Calculated properties

* monoclinic LaFeSn (space group C2/m), without spin polarization: r²SCAN formation energy per atom -0.2 eV atom⁻¹
* orthorhombic K3FeS4 (space group Fmm2): PBE magnetization M 0.0 μ_B/atom
* rhombohedral Gd2PtAl6Si4 (space group R-3m): PBE formation energy per atom -0.5 eV atom⁻¹
* Li2Ni5Si3 (space group R-3m): r²SCAN shear elastic modulus 71 GPa, Young's modulus 187 GPa
* dittmarite-type KNiPO4·H2O: r2SCAN+rVV10 theoretical density 3.34 g/cm3, ΔE vs. competing phases -18 meV/atom, cohesive energy (E_coh) 4.69 eV atom⁻¹
* Sc2Pt3Zn (space group P-3m1): r²SCAN magnetization M 0.0 μ_B/atom
* monoclinic MoNBr (space group C2/m): r²SCAN volume per atom 17 A^3/atom
* trigonal MgMn5Te8 (space group P-3m1): HSE06 largest site-resolved magnetic moment 4.57 μB, net magnetization 0.15 T, energy of the lowest non-ferromagnetic order relative to the ferromagnetic state -78 meV per magnetic atom
* ZrNi2S (space group P63/mmc): PBE volume per atom 14 A^3/atom
* tetragonal Na4Mn4P3N (space group P4mm): r²SCAN magnetization M 0.0 μ_B/atom
* tetragonal V2OTe2 (space group I4/mmm): r2SCAN+rVV10 theoretical density 5.81 g/cm3, ΔE vs. competing phases 38 meV/atom, cohesive energy (E_coh) 4.80 eV atom⁻¹, total density of states (TDOS) at EF 0.50 per eV per atom
* monoclinic V7O8 (space group C2/m): r2SCAN+U largest site-resolved magnetic moment 2.09 μB, net magnetization 0.00 T, energy of the lowest non-ferromagnetic order relative to the ferromagnetic state -231.3 meV per magnetic atom
* tetragonal Ti3Co2H2 (space group I4/mmm): r²SCAN largest site-resolved magnetic moment 1.35 μB, net magnetization 0.30 T, absolute value of the spin polarization at EF 79 %, energy of the lowest non-ferromagnetic order relative to the ferromagnetic state 12 meV per magnetic atom
* hexagonal YPdSb (space group P63mc): PBE magnetization M 0.0 μ_B/atom
* Cs2FeVBr6 (space group Fm-3m): r2SCAN+U formation energy per atom -1.4 eV atom⁻¹
* Rb2NbCl6 (space group I4/mmm): r2SCAN+rVV10 theoretical density 3.21 g/cm3, ΔE vs. competing phases -52 meV/atom, cohesive energy (E_coh) 3.82 eV atom⁻¹
* orthorhombic potassium permanganate (space group Pnma): r2SCAN+U magnetization M 0.0 μ_B/atom
* rhombohedral Dy2PdPt3In2 (space group R3m): PBE volume per atom 20 A^3/atom
* ScPt2Sn (space group Fm-3m): r²SCAN formation energy per atom -0.9 eV atom⁻¹
* Mn5Si2P (space group I4/mcm): r²SCAN formation energy per atom -0.4 eV atom⁻¹
* NaNdTe2 (space group Fd-3m): PBE (remark: 4f moments left out) magnetization M 0.0 μ_B/atom
* orthorhombic calcium magnesium silicide (space group Pnma): r²SCAN theoretical density 1.95 g/cm3, cohesive energy (E_coh) 3.18 eV atom⁻¹
* cubic BaSrAuSb (space group F-43m): PBE volume per atom 33 A^3/atom
* Zr8TiO (space group C2/m): r²SCAN formation energy per atom -0.6 eV atom⁻¹